Computed values

With DFT-PBE, we obtain for WB6 (Pnnm, orthorhombic) a ρ_calc of 7.70 g cm⁻³, a ΔE vs. competing phases of 463 meV atom⁻¹, an E_coh per atom of 6.27 eV atom⁻¹ and an electronic density of states at the Fermi level N(E_F) of 0.23 per eV per atom.
With DFT (r2SCAN), we obtain for CuMnLaSi2 (I-4m2, tetragonal) a total magnetic moment per atom of 0.78 Bohr magnetons per atom.
With DFT (r2SCAN), we obtain for CdBa2Li (Fm-3m, cubic) a ΔE_f of -0.17 eV atom⁻¹.
Calculations on ErAgS2 (I41md, tetragonal) with the free ion's multiplets yield an effective magnetic moment of the free f ion at 300 K of 9.6 Bohr magnetons.